First-principles data

Compound, Case, Functional, Remark, "Al 2p3/2 BE (vs. E_vac of the adsorbate-free surface, one-point calibration to experiment) [eV]"
hydroxylated α-Al2O3(0001) surface with 15.3 bridging OH groups per nm², "Al atom (bonded to 3 C, and to O of the surface) of intact adsorbed AlEt3, θ = 0.73 nm⁻²", r²SCAN ΔSCF on r²SCAN+rVV10 geometries, "its lab check passed, but had no case like this; its calibration, in a metal, may not carry over", 76.64